Simulation summary

At the rev-vdW-DF2 level, H atom transfer from adsorbed CH3CH2CH2CH3 to the Al-terminated Al3Ti(110) surface, leaving CH3CH2CH2CH2* (remark: not checked against measurements) shows a surface reaction energy ΔE, each adsorbate in its own cell of 0.54 eV. At the rev-vdW-DF2 level, the loss of one H atom from adsorbed CH3NC(CH3)NCH to the Ru(0001) surface, leaving CH3NC(CH3)NC* and H* shows a length of the breaking C-H bond in the transition state of 1.45 angstrom, a transition-state imaginary-mode wavenumber with immobile slab atoms, sign dropped of 626 1/cm, a net Bader charge of the adsorbate at the transition state of -0.65 e and a change in forward activation energy on including zero-point energy of -0.15 eV. According to LAK with a full core hole on r2SCAN geometries, an O atom (neighbours Ga at 1.95 Å (which has 4 O), Zn at 2.09 Å (4 O), In at 2.13 Å (5 O), In at 2.28 Å (6 O); 2.47 Å from the defect) at an O vacancy (charge +2; the missing O was bonded to 3 In; nearest metals In at 2.2 Å, In at 2.9 Å, In at 3.0 Å, Zn at 3.1 Å and Ga at 3.6 Å) in amorphous InGaZnO_x (In/Ga/Zn molar ratio 2/1/2) (1 eV broadening, energy scale calibrated to ZnO's measured peak) (remark: such values missed their lab check; a learned potential made the glass) has an O K-edge absorption threshold (taken at a cross-section of 0.25 Mb) of 531.97 eV, a center of mass of the O K-edge XAS spectrum between 528 and 548 eV of 538.19 eV, an O K-edge XAS peak position (1st of 2 peaks) of 534.7 eV and an O K-edge absorption peak energy (2nd of 2 peaks) of 537.7 eV. At the r2SCAN+rVV10 level, the ligand transfer O* + NbF5 → O-NbF4* + F*, which hands F to a top Ga atom (originally bonded to 3 O) on bare beta-Ga2O3(010) (1.37 nm² cell) (remark: the surface is metastable, as it has a lower form) shows a bond length of the newly formed F–Ga bond in the product state of 1.75 angstrom and a bond length of the newly formed Nb–O bond in the product state of 2.04 angstrom. At the DFT (r2SCAN) level, a Ga atom (bonded to 5 O; 3.48 Å from the defect) at an O vacancy (charge +2; the missing O was bonded to 1 In and 2 Ga; nearest metals Ga at 1.7 Å, Ga at 1.9 Å, In at 2.2 Å, In at 3.2 Å and Ga at 3.5 Å) in amorphous In-Ga oxide (In:Ga = 1:2) (remark: not checked against measurements; a learned potential made the glass; without the cell's charged background, about 0.2 eV higher per unit of positive charge; with the core hole its sign may differ) shows an initial-state Ga 1s core-level shift (CLS) from the mean Ga binding energy in the defect-free film of 0.08 eV and a ΔEB(Ga 1s, initial state) with respect to the same site in the defect-free cell of -0.11 eV. At the RPBE//rev-vdW-DF2 level, B2 NiAl shows a formation energy per atom of -0.64 eV/atom. Experimentally, it has a formation enthalpy of -118 kJ/mol. At the r2SCAN ΔSCF level, an In atom (with a share of the trapped electrons; neighbours O at 2.13, 2.14, 2.15, 2.24 and 2.49 Å; nearest metal Ga at 2.92 Å; 2.0 Å from the defect) at an O vacancy (charge 0; the missing O was bonded to 2 In and 2 Ga; nearest metals In at 2.0 Å, In at 2.0 Å, Ga at 2.1 Å, Ga at 2.5 Å and Ga at 3.1 Å) in amorphous In-Ga-O with In:Ga = 1:5 (remark: not checked against measurements; a learned potential made the glass) shows an In 3d core-level shift (CLS) from the mean In binding energy in the pristine film of -0.68 eV. According to r2SCAN+rVV10, RuCp2 adsorbed on dried amorphous SiO2, with strained, exposed Si and 1.4 free OH per nm² (coverage 0.69 per nm², intact) (remark: one small patch, and a learned potential made the glass; the surface is metastable, as it has a lower form) has a min. nonbonded d(Ru···H), Ru in adsorbate, H in surface of 2.75 angstrom and a largest change in Ru-C bond length on adsorption of 0.015 angstrom.